First-principles data

Within GGA-PBEsol, Ga2PAs (space group P4/mmm) is found to have a volume of 18 Å³ per atom.

Within GGA-PBEsol, Fr2AsOF5 (space group I4mm) (remark: doubtful: the cell isn't fully relaxed) is found to have a volume of 21 Å³ per atom.

Within GW (G0W0 from HSE06), Hf2Ni2AlAs (space group I-42d) (uniaxial strain ε = +2% along [001]) is found to have a calculated E_gap of 1.0 eV.

Hf3PtS2Se6 (space group P2/m) was studied in r2SCAN+rVV10 (remark: doubtful: it includes the strain energy of another functional's geometry), where its heat of formation equals -1.3 eV atom⁻¹.